Simulation summary

At the r²SCAN+SOC level, NbSi2C3(010) (space group Imm2) (t_film = 9.7 Å) shows a D(E) averaged from about 0.2 eV below to about 0.2 eV above EF of 0.252 states/eV per atom.
According to HSE06, YRu2(10-10) (space group P6_3/mmc) (t_film = 9.0 Å) has a D(E) averaged from about 0.2 eV below to about 0.2 eV above EF of 0.652 states/eV per atom.
At the r²SCAN level, K2Hf2BrCl5 (space group Amm2) shows a ρ of 4.305 g cm⁻³, a nearest-neighbor distance averaged over all atoms of 2.779 Å, a lattice constant a of 5.384 Å, a unit-cell edge length b of 7.432 Å, a c-axis lattice parameter of 13.35 Å and a mean nearest-neighbour (NN) distance of chlorine for a coordination number of 2 of 2.621 Å.
At the PBEsol level, beta-NaN3(10-10) (t_film = 5.3 Å) shows a calculated direct gap Eg,dir of 1.904 eV.
At the BLYP level, O′3-type Na3SbCo2O6 shows a magnetic moment of 0.50 μ_B/atom.
At the r²SCAN level, a neutral Pt vacancy in MgPt2Ga (space group P6_3/mmc) (simulation box of 32 atoms) shows a mean radial shift ⟨Δr⟩ of the defect's first neighbours (negative if inward) of -0.014 Å and a largest displacement magnitude among host-lattice atoms of 0.177 Å.
According to r²SCAN+D3(BJ), Hf4TaSe10 (space group P-1) has a D(E) averaged from about 0.4 eV below to about 0.4 eV above EF of 0.263 states/eV per atom.
According to PBEsol, Fe-site Mo in ScFeC2 (space group P4/nmm) (substituted fraction x = 1/8) has a D(E) averaged from about 0.4 eV below to about 0.4 eV above EF of 0.534 states/eV per atom, a spin polarisation near the Fermi level of -18.79 %, a net magnetic moment of the simulation cell (spin only) of 3.325 μ_B and a largest local spin magnetic moment μ_spin of 0.642 μ_B.
According to PBEsol, InGa2N2As(11-20) (space group P3m1) (t_film = 3.6 Å) has a surface energy σ of 0.52 J/m2.
At the HSE06 level, Ca2ScCu9 (space group C2/m) shows a D(E) averaged from about 0.4 eV below to about 0.4 eV above EF of 0.407 states/eV per atom.
According to N12-SX, a two-dimensional crystal of GaAlSeS (space group P3m1) (2 monolayers) (remark: doubtful) has an ionization potential of 5.37 eV.
At the HSE06 level, Ta-site Ti in Ta2VRh (space group P4_2/mmc) (substituted fraction x = 1/16) shows a D(E) averaged from about 0.4 eV below to about 0.4 eV above EF of 0.515 states/eV per atom.
At the rMS-RPBEl level, a (100)-oriented film of Ag5Al3 (t_film ≈ 9 Å, surface ∥ parent {103}_tet, Au replacing the outermost Ag) shows a D(E) averaged from about 0.2 eV below to about 0.2 eV above EF of 0.323 states/eV per atom.
According to PBEsol, a neutral W vacancy in Ti2WCo (space group P4/mmm) (32-atom cell) has a D(E) averaged from about 0.4 eV below to about 0.4 eV above EF of 0.981 states/eV per atom, a spin polarisation near the Fermi level of -1.32 %, a net magnetic moment of the simulation cell (spin only) of 2.18 μ_B and a largest local spin magnetic moment μ_spin of 0.593 μ_B.
According to HSE06, GaAl4P4As(010) (space group Cm) (t_film = 7.8 Å) has an ionization potential of 6.11 eV.
At the GAM level, AgIn2AsSe2 (space group I-4m2) shows a K0 of 36 GPa.
According to PBEsol, Ni2CuSn4(0001) (space group R-3m) (t_film = 8.6 Å) has a D(E) averaged from about 0.2 eV below to about 0.2 eV above EF of 0.665 states/eV per atom.
At the r²SCAN+D3(BJ) level, Ta9As2Te16 (space group P1) (intermediate defect pair) (remark: doubtful: the cells may differ in a second way, such as a distortion that only some of them made, so their differences needn't come from the stated change) shows a pair interaction energy (negative = attractive) of 0.183 eV.
According to TM, Si-site Al in YAu2Si2 (space group I4/mmm) (substituted fraction x = 1/10) has a D(E) averaged from about 0.4 eV below to about 0.4 eV above EF of 0.266 states/eV per atom.
At the PBEsol+DMFT level, a neutral O vacancy in CrCdO6I (space group P312) (simulation box of 27 atoms) (remark: not the ground state) shows a largest persistent d-electron local moment in the paramagnet of 2.899 μ_B and a largest instantaneous d-shell magnetic moment of 3.058 μ_B.
According to AM05, Ti-site vanadium (site 1 of 3) in ZrTi5C6 (space group P-3m1) (V doping level: 5%) has a D(E) averaged from about 0.4 eV below to about 0.4 eV above EF of 0.191 states/eV per atom.
According to r²SCAN, Ta6OsRu (space group P4/mmm) has a reflectance (589 nm) of 54.62 %, a real refractive index (589 nm) of 3.466 and a real refractive index (193 nm) of 1.817.
According to PBEsol+D3, O-site Se (next to 4 In) in ordered In1.5Al0.5O3 (space group P-6m2) (substituted fraction x = 1/18) (remark: doubtful: it includes the strain energy of another functional's geometry) has a substitutional energy of 2.71 eV.
At the r²SCAN+SOC level, Pd2AgSn (space group Fm-3m) shows a ΔHf of -0.38 eV/atom.